{"formula": "amorphous InGaZnO4 cooled from the melt at 270 K/ps", "case": "Zn atom (bonded to 4 O; 3.36 Å from the defect) at an O vacancy holding two H (charge 0; as two H on metals; the missing O was bonded to 1 In, 1 Ga and 2 Zn; nearest metals Ga at 1.9 Å, Zn at 2.1 Å, Zn at 3.1 Å, In at 3.3 Å and In at 3.4 Å)", "xc": "LAK on r²SCAN geometries", "remark": "such values missed their lab check; a learned potential made the glass; includes a lasting rearrangement of the glass", "⁶⁷Zn quadrupolar coupling constant C_Q [MHz]": 25.4}
{"formula": "amorphous In-Ga-Zn oxide (In:Ga:Zn = 1:1:4)", "case": "Zn atom (bonded to 4 O; 3.37 Å from the defect) at an O vacancy (charge 0; the missing O was bonded to 4 Zn; nearest metals Zn at 1.5 Å, Zn at 1.8 Å, Zn at 1.9 Å, Zn at 2.8 Å and Zn at 3.3 Å)", "xc": "LAK on r²SCAN geometries", "remark": "such values missed their lab check; a learned potential made the glass", "⁶⁷Zn quadrupolar coupling constant C_Q [MHz]": 20.6}
{"formula": "a-In–Ga–Zn–O with cation ratio In:Ga:Zn = 2:1:1", "case": "Zn atom (bonded to 4 O; 3.34 Å from the defect) at an O vacancy (charge +2; the missing O was bonded to 1 In, 2 Ga and 1 Zn; nearest metals Ga at 2.1 Å, Ga at 2.2 Å, In at 2.7 Å, Ga at 3.0 Å and Zn at 3.1 Å)", "xc": "r²SCAN", "remark": "such values missed their lab check; a learned potential made the glass; includes a lasting rearrangement of the glass; the sign means little, as η is near 1", "⁶⁷Zn quadrupolar coupling constant C_Q [MHz]": -16.1, "quadrupole asymmetry parameter η": 0.94}
{"formula": "a-In–Ga–Zn–O with cation ratio In:Ga:Zn = 5:1:6", "case": "Zn atom (bonded to 4 O; 3.58 Å from the defect) at an O vacancy (charge +2; the missing O was bonded to 1 In, 1 Ga and 2 Zn; nearest metals Zn at 2.0 Å, Ga at 2.1 Å, In at 2.3 Å, Zn at 2.8 Å and Zn at 3.0 Å)", "xc": "HSE06 on r²SCAN geometries", "remark": "such values missed their lab check; a learned potential made the glass", "⁶⁷Zn quadrupolar coupling constant C_Q [MHz]": -8.4}
{"formula": "amorphous In-Zn oxide (In:Zn = 2:1)", "case": "Zn atom (bonded to 5 O at 2.01 to 2.20 Å), defect-free, quenched sample 2", "xc": "r²SCAN with semicore states", "remark": "such values missed their lab check; a learned potential made the glass", "⁶⁷Zn quadrupolar coupling constant C_Q [MHz]": -7.0}
{"formula": "amorphous ternary oxide containing indium and zinc in a mole ratio of 1 to 3", "case": "Zn atom (neighbours O at 1.96, 1.98, 2.02 and 2.03 Å; nearest metal Zn at 2.67 Å; 3.21 Å from the defect) at interstitial H (charge +1; as a hydroxyl; nearest metals Zn at 2.5 Å, Zn at 2.5 Å, Zn at 2.6 Å, Zn at 2.6 Å and Zn at 2.6 Å)", "xc": "r²SCAN", "remark": "such values missed their lab check; a learned potential made the glass; includes a lasting rearrangement of the glass", "⁶⁷Zn quadrupolar coupling constant C_Q [MHz]": -10.0, "quadrupole asymmetry parameter η": 0.65}
{"formula": "a-In–Ga–Zn–O with cation ratio In:Ga:Zn = 1:3:2", "case": "Zn atom (bonded to 5 O at 2.02 to 2.37 Å), pristine, quenched model 5", "xc": "r²SCAN with semicore states", "remark": "such values missed their lab check; a learned potential made the glass", "⁶⁷Zn quadrupolar coupling constant C_Q [MHz]": 20.6}
{"formula": "amorphous In-Ga-Zn oxide (In:Ga:Zn = 1:1:2)", "case": "Zn atom (bonded to 4 O; 3.85 Å from the defect) at an O vacancy holding two H (charge +2; as one H on metal and a hydroxyl; the missing O was bonded to 1 In and 3 Zn; nearest metals Zn at 2.0 Å, Zn at 2.0 Å, In at 2.1 Å, Zn at 2.4 Å and Zn at 3.6 Å)", "xc": "r²SCAN", "remark": "such values missed their lab check; a learned potential made the glass", "⁶⁷Zn quadrupolar coupling constant C_Q [MHz]": 25.4, "quadrupole asymmetry parameter η": 0.67}
{"formula": "a-In–Ga–Zn–O with cation ratio In:Ga:Zn = 1:2:1", "case": "Zn atom (bonded to 4 O; to 5 O without the defect; 2.11 Å from the defect) at an O vacancy (charge 0; the missing O was bonded to 2 Ga and 1 Zn; nearest metals Ga at 1.5 Å, Ga at 1.6 Å, Zn at 2.1 Å, Zn at 3.4 Å and Ga at 3.5 Å)", "xc": "r²SCAN", "remark": "such values missed their lab check; a learned potential made the glass", "⁶⁷Zn quadrupolar coupling constant C_Q [MHz]": -25.3, "quadrupole asymmetry parameter η": 0.23}
{"formula": "a-In–Ga–Zn–O with cation ratio In:Ga:Zn = 1:3:6", "case": "Zn atom (bonded to 5 O at 2.02 to 2.31 Å), pristine, quenched model 1", "xc": "LAK on r²SCAN geometries", "remark": "such values missed their lab check; a learned potential made the glass", "⁶⁷Zn quadrupolar coupling constant C_Q [MHz]": -17.1}
{"formula": "amorphous In-Ga-Zn oxide (In:Ga:Zn = 2:1:2)", "case": "Zn atom (bonded to 5 O; to 4 O without the defect; 3.84 Å from the defect) at interstitial H (charge +1; as a hydroxyl; nearest metals In at 2.5 Å, Ga at 2.7 Å, In at 2.7 Å, In at 2.9 Å and Ga at 2.9 Å)", "xc": "r²SCAN", "remark": "such values missed their lab check; a learned potential made the glass", "⁶⁷Zn quadrupolar coupling constant C_Q [MHz]": 16.3, "quadrupole asymmetry parameter η": 0.50}
{"formula": "amorphous ternary oxide containing gallium and zinc in a mole ratio of 1 to 5", "case": "Zn atom (with a share of the trapped electrons; neighbours O at 1.93 and 1.98 Å; nearest metal Zn at 2.53 Å; 1.45 Å from the defect) at an O vacancy (charge 0; the missing O was bonded to 4 Zn; nearest metals Zn at 1.5 Å, Zn at 1.7 Å, Zn at 2.0 Å, Zn at 2.1 Å and Zn at 2.8 Å)", "xc": "LAK on r²SCAN geometries", "remark": "such values missed their lab check; a learned potential made the glass", "⁶⁷Zn quadrupolar coupling constant C_Q [MHz]": 36.5, "quadrupole asymmetry parameter η": 0.24}
{"formula": "amorphous In-Ga-Zn oxide (In:Ga:Zn = 4:2:3)", "case": "Zn atom (bonded to 4 O; 3.59 Å from the defect) at an O vacancy holding one H (charge +1; as H on metal; the missing O was bonded to 3 In and 1 Zn; nearest metals In at 1.9 Å, Zn at 2.0 Å, In at 2.5 Å, In at 3.1 Å and Zn at 3.5 Å)", "xc": "LAK on r²SCAN geometries", "remark": "such values missed their lab check; a learned potential made the glass", "⁶⁷Zn quadrupolar coupling constant C_Q [MHz]": -15.3}
{"formula": "amorphous ternary oxide containing indium and zinc in a mole ratio of 1 to 1", "case": "Zn atom (bonded to 4 O; to 5 O without the defect; 3.23 Å from the defect) at an O vacancy holding one H (charge +1; as H on metal; the missing O was bonded to 3 In and 1 Zn; nearest metals In at 2.0 Å, In at 2.3 Å, In at 2.5 Å, Zn at 2.6 Å and Zn at 2.6 Å)", "xc": "r²SCAN", "remark": "such values missed their lab check; a learned potential made the glass", "⁶⁷Zn quadrupolar coupling constant C_Q [MHz]": -21.0, "quadrupole asymmetry parameter η": 0.79}
{"formula": "amorphous ternary oxide containing gallium and zinc in a mole ratio of 1 to 2", "case": "Zn atom (bonded to 4 O; 3.71 Å from the defect) at an O vacancy holding one H (charge +1; as H on metal; the missing O was bonded to 2 Ga and 2 Zn; nearest metals Ga at 1.7 Å, Zn at 2.5 Å, Zn at 2.7 Å, Zn at 3.4 Å and Ga at 3.6 Å)", "xc": "HSE06 on r²SCAN geometries", "remark": "such values missed their lab check; a learned potential made the glass; includes a lasting rearrangement of the glass", "⁶⁷Zn quadrupolar coupling constant C_Q [MHz]": 19.1}
{"formula": "a-In–Ga–Zn–O with cation ratio In:Ga:Zn = 2:1:3", "case": "Zn atom (bonded to 4 O at 1.94 to 2.21 Å), pristine, quenched model 1", "xc": "r²SCAN", "remark": "such values missed their lab check; a learned potential made the glass", "⁶⁷Zn quadrupolar coupling constant C_Q [MHz]": 28.0, "quadrupole asymmetry parameter η": 0.80}
{"formula": "amorphous ternary oxide containing gallium and zinc in a mole ratio of 1 to 1", "case": "Zn atom (bonded to 4 O at 1.95 to 2.08 Å) (the lower in coupling of 2 such), pristine, quenched model 2", "xc": "r²SCAN", "remark": "such values missed their lab check; a learned potential made the glass; the sign means little, as η is near 1", "⁶⁷Zn quadrupolar coupling constant C_Q [MHz]": -21.9, "quadrupole asymmetry parameter η": 0.97}